Simulation summary

* Bi4Au7CoSb12 [R-3]: r²SCAN (remark: the magnetic order is undecided) magnetic moment per atom 0.00 Bohr magnetons per atom
* ZnBa2O2Te [P4/mbm]: HSE06 computed band-gap energy 2.10 eV
* AlGaMgTe4 [I-4]: r2SCAN+rVV10 formation energy per atom -0.63 eV per atom
* UTaN3 [Pnma], (100) surface: r²SCAN work function 3.96 eV
* Al4Be3As4Te3 [P63]: HSE06 formation energy per atom -0.54 eV per atom
* Ac2IrN3 [Immm], (101) surface: r2SCAN+rVV10 work function 1.97 eV
* TaGdO4 [P2/c]: r2SCAN+rVV10 formation energy per atom -3.57 eV per atom
* SnCd2SiP4 [I-4], (102)-oriented surface: r²SCAN specific surface energy 0.77 J/m²
* Zr2ScC2O2 [R-3m]: r²SCAN compression modulus 201 GPa
* zinc-blende BN, H interstitial defect: r²SCAN binding energy (BE) of one additional H atom -5.24 eV, volume change on inserting one H atom 5.3 Å^3, change in total cell magnetisation on addition of one hydrogen atom 1 μ_B
* Ga4Zn3CdSb4Te4 [Pm]: r²SCAN optical dielectric constant calculated with r2SCAN 11.00
* La2CaS4 [I-42d], (112)-oriented surface: r²SCAN specific surface energy 0.70 J/m²